First-principles data

initially bare Nb(110), after adsorbing 3.3 Br per nm², 0.92 nm² cell | r²SCAN+rVV10 (remark: from a provisional projection) | initial mean ICOHP of intact Nb–Nb backbonds, surface Nb later bonded to 1 added Br -2.13 eV | mean ICOHP of the intact Nb–Nb back bonds after modification, for surface Nb bonded to 1 added Br -2.04 eV